anti-bixbyite trimagnesium dinitride
functional: rev-vdW-DF2
remark: doubtful: it includes the strain energy of another functional's geometry
energy of formation: -0.76 eV/atom
observed: formation enthalpy = -463 kJ/mol

Ba3TaNbCrO9 (P3m1)
functional: r2SCAN+rVV10
density of states within about 0.4 eV of the Fermi level: 0.136 states/eV per atom
spin polarisation near the Fermi level: -87.28 %
largest spin moment on one atom: 2.358 μB